CsSnBO3 in P213 by r2SCAN meta-GGA => modulus of rigidity (G) 6.7 GPa, elastic modulus 18.3 GPa, Poisson's ratio 0.37, crystal density 4.06 g/cm³, B 23.7 GPa, universal anisotropy 0.50
KTlTcF6 in P-31c by r2SCAN meta-GGA => atomic volume 18.7 Å3/atom